monoclinic hafnium(IV) oxide (P2_1/c, monoclinic), H interstitial next to a F atom occupying an O lattice site, 3-coordinate O site, mean O–Hf bond length 2.08 Å, spin-only moments 1 μB (charge +1) and 0 μB (charge 0), charge +1 in a higher-lying local minimum by r2SCAN + one-dimensional multiphonon theory with HSE06 coupling (remark: one charge is never the lowest (negative U); one vibration describes it poorly; the host also self-traps holes; such values missed their lab check badly, and real capture can be far faster) -> hole trapping cross-section at 300 K, direct multiphonon mechanism, trap charge 0 before capture 1.3e-15 cm²